At the MACE-MPA-0 (machine-learned potential) level, Sr4Ir2CdIn3 (No. 8) shows a S-wave velocity of the polycrystalline material of 1.494 km/s and a Debye temperature (elastic) of 161.4 K.

At the r2SCAN meta-GGA level, La4Lu2IrTe2 (No. 38) shows a formation energy per atom of -0.84 eV per atom.

At the TASK level, a neutral native silicon interstitial in Ag2SiTe3 (No. 14) (calculated in a cell of 24 atoms) shows a calculated widest gap in the density of states around E_F of 0.286 eV and a calculated E_gap (HOMO-LUMO) of 0.286 eV.

According to DFT (PBEsol), a nitrogen-for-oxygen substitution (next to 1 Bi) in La6BiO12 (No. 148) (on 1 of 24 sublattice sites) has a lattice parameter a of 10.42 angstrom, a length of lattice vector c of 9.875 angstrom, an avg. dopant–NN distance of 2.173 angstrom and a ΔV_atom/V_atom of 0.514 %.

At the DFT (PBEsol) level, HfV3Bi2 (Cmcm) (remark: doubtful: the cell and its end members may not have kept one structure) shows an alloy formation enthalpy from the I4/mmm parent compounds V2Bi and Hf2Bi of 17.41 meV per atom.

At the TASK level, an iodine-for-sulfur substitution (5-fold site) in SrCuInS3 (No. 63) (on 1 of 18 sublattice sites) shows a calculated widest gap in the density of states around E_F of 1.030 eV and a calculated E_gap (HOMO-LUMO) of 0.000 eV.

At the DFT (PBEsol) level, In substituting for Ga (site 3 of 3) in La2IrPt3Ga4 (C222) (1 in 12) shows a substitution energy E_sub of 1.05 eV.

According to HSE06 hybrid DFT, LaCrP2O8 (P-3) has a calculated widest gap in the density of states around E_F of 5.328 eV, a calculated E_gap (HOMO-LUMO) of 5.328 eV and a largest atomic spin magnetic moment of 2.586 Bohr magnetons.